Computed values

AuRhF6 in R-3, #148 | DFT (r2SCAN) | in-plane (ab) hole effective mass: 2.9 m0 | m_h* (∥ c): 2.4 m0
SrPdRhO6 in P312, #149 | DFT (r2SCAN) | in-plane (ab) hole effective mass: 1.1 m0
RbTlSe2 in I4/mcm | r2SCAN+rVV10 | in-plane (ab) hole effective mass: 1.2 m0 | m_h* (∥ c): 1.4 m0
ZnCr2O6 in C2/m | r2SCAN+U | effective mass of holes in the b direction: 1.1 m0 | a-axis hole effective mass: 5.7 m0
Mg2GaCr3S8 in R-3m, #166 | DFT (r2SCAN) | in-plane (ab) hole effective mass: 7.2 m0 | m_h* (∥ c): 8.8 m0
RbKGeS3 in C2/m, #12 | r2SCAN+rVV10 | effective mass of holes in the b direction: 1.8 m0 | effective mass of holes at 11° to the ab-plane normal: 3.2 m0 | hole effective mass m_h* at 11° from [100]: 10 m0
Pu2SeF4 in R-3m, #166 | DFT (r2SCAN) | in-plane (ab) hole effective mass: 1.5 m0 | m_h* (∥ c): 16 m0
trirutile zinc tantalate | DFT (r2SCAN) | in-plane (ab) hole effective mass: 1.9 m0 | m_h* (∥ c): 2.7 m0
tetragonal double perovskite Sr2CdWO6 | DFT (r2SCAN) | in-plane (ab) hole effective mass: 2.6 m0 | m_h* (∥ c): 45 m0
Bi2Ga2Cr2O9 in Pbam, #55 | r2SCAN+U | effective mass of holes in the b direction: 1.5 m0 | a-axis hole effective mass: 5.5 m0
Ca3ZnON2 in P4/mmm, #123 | DFT (r2SCAN) | in-plane (ab) hole effective mass: 0.70 m0 | m_h* (∥ c): 3.3 m0
Na2CaPbBr6 in R3, #146 | r2SCAN+rVV10 | in-plane (ab) hole effective mass: 3.3 m0 | m_h* (∥ c): 5.7 m0
Mg2MnNpO8 in Cmmm, #65 | DFT (r2SCAN) | a-axis hole effective mass: 3.2 m0 | m_h* (∥ c): 4.4 m0 | effective mass of holes in the b direction: 5.7 m0
Fe2Mo2O7(SeO3)2·H2O in C2/c, #15 | r2SCAN+U | hole effective mass m_h* at 3° from [100]: 22 m0 | hole mass transverse to that direction: 12 m0
RbCaBiI6 in P312, #149 | r2SCAN+rVV10 | in-plane (ab) hole effective mass: 9.6 m0 | m_h* (∥ c): 4.6 m0
Cd2P6O17 in P21/c | DFT (r2SCAN) | hole effective mass perpendicular to the ab plane: 2.3 m0 | a-axis hole effective mass: 13 m0
TlI in Cmcm | r2SCAN+rVV10 | m_h* (∥ c): 0.34 m0 | a-axis hole effective mass: 0.45 m0 | effective mass of holes in the b direction: 2.0 m0
townendite (Na8ZrSi6O18) | DFT (r2SCAN) | in-plane (ab) hole effective mass: 12 m0 | m_h* (∥ c): 18 m0
Dy(OH)2Br in P21/m, #11 | r2SCAN+rVV10 | hole effective mass m_h* at 4° from [100]: 0.64 m0 | effective mass of holes in the b direction: 3.1 m0 | effective mass of holes at 4° to the ab-plane normal: 8.2 m0
Na2PbTeSe in Cmcm, #63 | r2SCAN+rVV10 | m_h* (∥ c): 0.13 m0 | a-axis hole effective mass: 0.19 m0
C2H6N4O4PRb in Fdd2, #43 | r2SCAN+rVV10 | a-axis hole effective mass: 15 m0 | m_h* (∥ c): 18 m0 | effective mass of holes in the b direction: 26 m0
LaZr9O20 in P1, #1 | DFT (r2SCAN) | hole effective mass m_h* at 22° from [100]: 6.5 m0 | m_h* at 24° from [1−11]: 9.0 m0 | m_h* at 18° from [1−1−1]: 16 m0
C16H13BrO4 in P-1, #2 | r2SCAN+rVV10 | a-axis hole effective mass: 3.9 m0 | m_h* at 18° from [011]: 40 m0
Ra3In4O9 in R-3m, #166 | DFT (r2SCAN) | in-plane (ab) hole effective mass: 1.9 m0 | m_h* (∥ c): 13 m0
TbBS3 in Pna21, #33 | DFT (r2SCAN) | m_h* (∥ c): 1.3 m0 | a-axis hole effective mass: 3.3 m0 | effective mass of holes in the b direction: 4.5 m0
GaS2 in P-1, #2 | r2SCAN+rVV10 | hole effective mass m_h* at 6° from [100]: 1.7 m0 | effective mass of holes at 18° to the ab-plane normal: 3.4 m0 | effective mass of holes at 22° to the b-axis: 5.3 m0
Sr2CeNpAs4 in P2/m, #10 | r2SCAN+rVV10 | m_h* (2° from c): 0.75 m0 | effective mass of holes in the b direction: 0.80 m0 | effective hole mass along a direction tilted 2° from the normal to the b–c plane: 5.5 m0
SnN2Se2 in C2/m, #12 | r2SCAN+rVV10 | effective mass of holes in the b direction: 0.42 m0 | a-axis hole effective mass: 0.44 m0
Cs3UNp2Se6 in C2/m | r2SCAN+rVV10 | a-axis hole effective mass: 1.4 m0 | effective mass of holes in the b direction: 6.0 m0
C12H14CoLiN10O2 in C2/c, #15 | r2SCAN+rVV10 | effective hole mass along a direction tilted 14° from the normal to the b–c plane: 7.1 m0 | effective mass of holes in the b direction: 8.2 m0 | m_h* (14° from c): 18 m0
RaNp(PO4)2 in C2/c, #15 | DFT (r2SCAN) | effective mass of holes in the b direction: 10 m0
InAlF6 in P-31c | DFT (r2SCAN) | in-plane (ab) hole effective mass: 11 m0 | m_h* (∥ c): 11 m0